First-principles data

Q: What does optB88-vdW//rev-vdW-DF2 give for SiH₃SiH₂ adsorbed on (110)-oriented molybdenum after prior adsorption of 2.3 C₅H₅ groups per nm² (1.75 nm² of surface per periodic cell) (remark: the same calculation in rev-vdW-DF2 missed its lab check on clean surfaces; an adsorbate has partly split; an adsorbed state may be short-lived; the clean surface's cell may differ in width)?
A: The change in adsorbate binding energy from the clean surface (positive = weakened, negative = strengthened) is -1.23 eV.

Q: What does RPBE//r²SCAN+rVV10 give for the removal of one surface atom as GaF3(g) on initially clean (101̄0) surface of GaN after 2.0 N per nm² have each been replaced by 3 F (simulation cell with a 0.99 nm² cross-section parallel to the surface) (remark: not checked against measurements; an upper bound)?
A: The E_rem, lowest value among the sites found, any ligands sourced from the surface is 3.08 eV.

Q: What does PW6B95-D3(BJ)//ωB97X-D3(BJ) give for the gas-phase protolysis Nb(CH3)3Cl2 + N2H4 → Nb(NH2NH)(CH3)3Cl + HCl (remark: the same calculation in ωB97M-V missed its lab check on activation energies; a lower saddle may exist; a far lower saddle may exist)?
A: The H(TS) − H(separated reactants) at 298 K on the singlet (S = 0) surface is 32.8 kJ mol⁻¹.

Q: What does RPBE//rev-vdW-DF2 give for SiF₂I₂(ads) → SiF₂I(ads) + I(ads) on hexagonal MoSi₂(101̄1) (Si termination) (remark: not checked against measurements; the surface itself rearranges)?
A: The ΔE_rxn (species adsorbed separately) is -0.87 eV.

Q: What does HSE06-D3(BJ)//r²SCAN+rVV10 with a ωB97M-V cluster correction give for the etch step (*Ge)SiF3 + HF(g) → *GeH + SiF4(g) (HF breaking the last Si-Ge back bond) on Ge(111), with one H on each top Ge atom (1.25 nm² cell) (remark: r2SCAN+rVV10 missed its lab check on barriers)?
A: The activation energy from the adsorbed state is 1.64 eV, the TS energy relative to isolated reactants is 1.44 eV and the reverse activation energy relative to the adsorbed products is 2.69 eV.

Task: estimate the LAK on r²SCAN geometries result for an O atom (bonded to 3 Ga at 1.85 to 1.90 Å) in amorphous Ga-Zn-O with Ga:Zn = 2:1 (no defects, quench #6) (remark: such values missed their lab check; a learned potential made the glass).
Answer: ¹⁷O quadrupolar coupling constant C_Q 5.43 MHz

Q: What does r²SCAN+rVV10 give for initially bare anatase TiO₂(001) after replacing 3.1 O per nm² with S (simulation cell with a 1.28 nm² cross-section parallel to the surface) (remark: the starting surface has a lower form)?
A: The valence band edge of the top half of the slab, referenced to the vacuum level is -6.48 eV and the conduction band minimum of the slab's upper half relative to vacuum is -5.62 eV.

Q: What does DD-r²SCAN give for nickel replacing yttrium in cubic Y₂O₃ (6-coordinate Y site, mean Y–O bond length 2.28 Å, spin-only moments 2 μB (charge -1) and 1 μB (charge -2), charge -2 in a higher-lying local minimum) (remark: one vibration describes it poorly; such values missed their lab check)?
A: The Huang–Rhys factor for lattice relaxation after the charge-state change -2 → -1, evaluated in charge state -1 is 87, the effective mode energy in charge state -1, one-dimensional -1/-2 configuration coordinate is 22 meV and the effective mode energy in charge state -2, one-dimensional -1/-2 configuration coordinate is 20 meV.

Task: estimate the DD-PBE0 on r²SCAN geometries result for an extra Ni atom in amorphous Ga2O3 (charge +3, Fermi level at mid-gap, mean over cells' lowest sites) (remark: not checked against measurements; a learned potential made the glass).
Answer: solution energy relative to an isolated Ni atom -4.25 eV

Q: What does r2SCAN give for In+Gd co-substituted AlN in the zinc blende structure (cation site fractions: In 8.33%, Gd 8.33%) (fully relaxed, single Al₄₀In₄Gd₄N₄₈ SQS) (remark: not checked against measurements)?
A: The a lattice parameter is 4.499 Å.

Task: estimate the r²SCAN with HSE06 band edges result for iridium replacing hafnium in t-HfO₂ (growth conditions chosen to minimise the dopant's formation energy, chemical potentials of -0.66 eV (Ir) and -9.07 eV (Hf) referenced to the elements) (remark: an unsure finite-size correction; not checked against measurements).
Answer: defect formation energy ΔHD,q (q = +7, EF = EV) -8.29 eV

Task: estimate the PBEsol result for the band of the C-H stretch of CH bonded to two C and Ru (the lower in wavenumber of 2 such; one mode per cell) at the reacting site after the step Ru(EtCp)2 → C14H17Ru* + H* (Ru(EtCp)2 dissociates at a C-H bond of an ethyl's CH3) on Ir(111), with a quarter layer of O in fcc hollows (2×2) (1.0 nm² cell) (remark: the product may have lower forms).
Answer: bond length averaged over the stretching bonds 1.096 Å

Q: What does r²SCAN on HSE06 geometries give for a silicon antisite on the carbon site next to scandium replacing silicon in 4H-SiC [P6₃mc, #186] (4H polytype, charge 0, spin 1/2, on the quasi-cubic site of C and the quasi-cubic site of Si, about C3v symmetry, nucleus: Si with 4 C at 1.90 Å, 3.22 Å from the atom with the most spin)?
A: The Voronoi atomic spin population ρ is 0.003 electrons.

Q: What does HSE06 give for an oxygen self-interstitial in hafnium zirconium oxide (HfZrO₄) [Pc, #7] (spin magnetic moments of 0 and 1 μB in charge states +2 and +1, respectively, metastable in charge state +2) (remark: one charge is never the lowest (negative U); one vibration describes it poorly; from an extrapolated curve; such barriers missed their lab check, and real ones can be far lower)?
A: The ΔEb for electron capture, q = +2 (classical, from potential energy curves along the configuration coordinate) is 0.09 eV.

Q: What does PBE0-D3(BJ) on r²SCAN+rVV10 geometries give for the reaction Si-O + HCl → Si-Cl + H-O of one molecule with one Si-O bond in amorphous Si4O5N2 (at one 1.64 Å bond picked for a low transition state and for a low product, with the attacked Si bonded to 3 O and 1 N, and the leaving O to 2 Si at an angle of 94° to the bond) (remark: a learned potential made the glass)?
A: The calculated gamma-point energy gap of the simulation cell before exposure to the molecule is 5.80 eV, the calculated Γ–Γ gap of the periodic cell at the reactant-complex geometry is 5.82 eV, the calculated Eg(Γ) at the transition state is 5.96 eV and the calculated Γ-point band gap of the product supercell is 5.77 eV.

Q: What does r²SCAN-D4/SMD//B3LYP-D4 give for the reaction of the OH⁻ anion with Ge(OH)–OGeOH (model compound for GeO) that cleaves the Ge–O linkage in water (3 additional explicit water molecules, 1 M etchant, associative pathway, not the lowest path found) (remark: this method missed its lab check; rough, as a constrained structure stands in for a saddle)?
A: The Gibbs free energy of activation ΔG‡ at 25 °C for the greatest climb from the reactants or any previously reached minimum is 78.6 kJ mol⁻¹.

Q: What does r²SCAN+rVV10 give for a top Sc atom (originally bonded to 6 F) carrying 3 I (the surface has 3 F fewer) on sixfold-coordinated site on ScF₃(100) (simulation cell with a 1.62 nm² cross-section parallel to the surface) (remark: a state may be metastable)?
A: The Bader net atomic charge (NAC) of Sc is 2.07 e, the sum of the Bader charges of the ligands is -1.91 e, the outward movement of the Sc atom is -0.29 Å, the shortest scandium–surface bond length is 1.96 Å and the number of remaining Sc–surface bonds is 3.

Task: estimate the r2SCAN result for an O atom (bonded to 1 In and 2 Ga; 3.83 Å from the defect) at an O vacancy (charge 0; the missing O was bonded to 1 In and 2 Ga; nearest metals Ga at 1.6 Å, In at 1.7 Å, Ga at 1.9 Å, Ga at 3.0 Å and Ga at 3.4 Å) in amorphous In-Ga oxide (In:Ga = 1:2) (remark: not checked against measurements; a learned potential made the glass; with the core hole its sign may differ).
Answer: O 1s binding energy shift in the initial-state approximation, relative to the O mean in the pristine film -0.69 eV and initial-state chemical shift of the O 1s XPS binding energy from the same atom's defect-free value -0.13 eV

Q: What does HISS give for a dangling bond of O3≡Si• type near the SiO₂/Si₀.₇₅Ge₀.₂₅(001) interface (Si₀.₇₅Ge₀.₂₅ strained to Si) (3.6 Å into the amorphous SiO2 from interface 2, total charge 0, reaction: Si-H + NH3 → Si-NH2 + H2) (remark: one path at one site in one model; an end point may not be fully relaxed; the products have a lower arrangement; not checked against measurements)?
A: The final-state energy EFS measured from the neutral passivated site and gas-phase NH₃ at infinite separation is -0.11 eV.

Task: estimate the harmonic transition-state theory on rev-vdW-DF2 result for the formation of SiH₃* and H* from SiH₄* on the Ni/Si-terminated NiSi(111) slab with PF₃ preadsorbed at a surface density of 2.6 nm⁻² (1.16 nm² of surface per periodic cell) (remark: this method missed its lab check on clean surfaces' barriers).
Answer: decadic logarithm of the forward rate coefficient in s⁻¹ at 200 °C 9.3, decadic logarithm of the forward rate coefficient in s⁻¹ at 300 °C 9.7, decadic logarithm of the forward rate coefficient in s⁻¹ at 400 °C 10.0, lg(k_rev/s⁻¹) at 300 °C, site-normalised, unit coverages -0.7 and log10 of the reactive uptake coefficient at 300 °C, excluding site blocking by the layer -2.4

Q: What does r²SCAN with a full core hole give for an O atom (of a hydroxyl; neighbours Zn at 2.02 Å (which has 4 O), In at 2.15 Å (6 O), In at 2.26 Å (6 O); H at 1.003 Å; 1.0 Å from the defect) at interstitial H (charge +1; as a hydroxyl; nearest metals Zn at 2.2 Å, Zn at 2.5 Å, In at 2.6 Å, In at 2.6 Å and In at 2.8 Å) in amorphous In-Zn oxide (In:Zn = 1:2) (remark: such values missed their lab check; a learned potential made the glass)?
A: The ΔE_onset (O K-edge XAS, relative to the same atom without the defect) is 2.10 eV and the E_centroid(with defect) − E_centroid(without defect) for the same atom's O K-edge absorption is 0.98 eV.

Q: What does binary-encounter-Bethe (BEB) theory on G0W0 levels//ωB97X-D3(BJ) give for gaseous SiH3(StBu) (name: (tert-butanethiolato)silane) (remark: not checked against measurements)?
A: The E(σ_max) for electron-impact ionization is 67 eV.

Q: What does optB86b-vdW on r²SCAN geometries give for beryllium interstitial migration in titanium silicide (TiSi₂) [Fddd, #70] (cell setting with a < b < c) (remark: not checked against measurements)?
A: The energy barrier for migration parallel to [110] is 1.36 eV, the barrier to long-range 3D migration is 1.56 eV and the solution energy at the highest saddle point, relative to bulk Be is 2.25 eV.

Task: estimate the HSE06 result for a missing oxygen atom next to zinc replacing aluminum in alpha-Al₂O₃ [R3̄c, #167] (charge +2, spin 1/2, about C1 symmetry, nucleus: O with 3 Al at 1.84 to 2.03 Å and 1 Zn at 2.01 Å, 2.55 Å from the atom with the most spin) (remark: the sign means little, as η is near 1).
Answer: oxygen-17 quadrupole coupling constant (QCC) -4.60 MHz and EFG asymmetry parameter η 0.97

Q: What does rev-vdW-DF2//r²SCAN+rVV10 give for the ligand transfer F* + HBr → Br* + HF, which hands Br to a top Zr atom (originally bonded to 5 F and 3 O) on fluorinated (1̄11) facet of m-ZrO₂ carrying 18.0 F per square nanometre (simulation cell with a 1.33 nm² cross-section parallel to the surface) (remark: not checked against measurements; the ligand ends on another atom; the starting site has a lower form; the surface is metastable, as it has a lower form)?
A: The ΔEr from the lowest-energy bound state found to the separated products is 0.65 eV.

Q: What does ωB97M-V/SMD//B3LYP-D4 give for Si-O bond cleavage in Si(OH)₂-O of ring Si(OH)₂O(SiH₂O)₃ by H₃PO₄ with H₃O⁺ in water (SiO₂ cluster model) (3 more waters included explicitly, 1 mol dm⁻³ etchant with its components already associated, proceeds associatively) (remark: this method missed its lab check)?
A: The electronic energy change from the isolated reactants to the product complex is -41.7 kJ mol⁻¹.

Q: What does rev-vdW-DF2 give for the band of the Hf-O stretch of O bonded to Hf and Mg (one mode per cell) at the reacting site after the step Mg-O-H* + Hf(NMe2)4 → Mg-O-Hf(NMe2)3* + HNMe2 (earlier: MgCp2 binds at O-H and loses Cp as CpH, then H2O replaces the grafted group's Cp with OH, releasing CpH) on α-cristobalite SiO₂(101) slab bearing 4.9 single silanols (≡Si-OH) per square nanometer of surface (cell covering 1.6 square nanometres) (remark: such values missed their lab check in r2SCAN+rVV10; the product may have lower forms)?
A: The ν̃_harm is 726 cm-1.

Task: estimate the r2SCAN result for a missing cadmium atom next to fluorine replacing tellurium in cubic CdTe (charge -1, Cs symmetry, atom: the defect's F, with 2 Cd as neighbours).
Answer: Cd-F-Cd angle 144 deg

Task: estimate the r2SCAN result for zinc replacing nitrogen in tantalum nitride (TaN) [P6̄2m, #189].
Answer: Zn Bader charge -1.00 e, μ(Zn) 0 μ_B, V_rel 12.6 Å3, minimum Zn-Ta distance 2.27 Å and minimum Zn-N distance 2.85 Å

Task: estimate the rev-vdW-DF2 result for SiCl₄ adsorbed on the CO-precovered Si-terminated Mo₃Si(110) surface (3.0 CO/nm²) (1.35 nm² of surface per periodic cell).
Answer: net adsorbate charge (Bader partitioning of the electron density) -0.03 e, Δφ on adsorption -0.36 eV and top harmonic vibrational frequency of the adsorbed species 598 cm-1

Q: What does PBEsol ΔSCF on r²SCAN+rVV10 geometries give for a Br atom (no bond to the surface; accepting 3 H bonds from O) of reacted HBr (split into Br (with no bond to the surface) and H (on O)) on (111)-oriented silicon with its outermost atoms capped 1:1 by OH (areal coverage of 0.87 per square nanometer) (remark: its lab check passed, but had no case like this; an idealized termination; other products may be lower)?
A: The Br 3d5/2 core ionization energy (relative to the vacuum level of the surface with no adsorbate, calibrated using one experimental peak) is 72.96 eV.

Task: estimate the DD-PBE0 on r²SCAN geometries result for one Ru interstitial in porous carbon-doped oxide (SiCOH) with a methyl-to-Si ratio of 2/3 (charge state 0, averaged over cells) (remark: not checked against measurements; the glass is a bond-switching model; an electronic state is unsure; a saddle is unconfirmed; a lower path may be missing).
Answer: activation barrier for moving 10 Å from the ground-state site 2.10 eV